Calculated properties

When triclinic CrFe5Ni3Li6O15 (P-1, #2) is calculated with r2SCAN+U, the cell volume per atom is 9.0 Å³/atom.